First-principles data

When dissociation of adsorbed AlCl₃I into AlCl₃* and I* on Al-terminated Al₃Ta(110) is calculated with optB88-vdW//rev-vdW-DF2 (remark: this method puts whole depositions too far uphill), the ΔrE for separately adsorbed species is -0.87 eV.